| formula | symmetry | case | functional | remark | ΔE_B(Ga 2p) relative to Ga_Al (q = 0) [eV] |
|---|---|---|---|---|---|
| wurtzite AlN | P63mc | Ga on Al's site next to Li on Al's site, charge -2, atom: Ga with 4 N at 1.88 to 1.98 Å, part of the defect | PBEsol ΔSCF on r2SCAN geometries | such values missed their lab check, which had only other elements | -1.13 |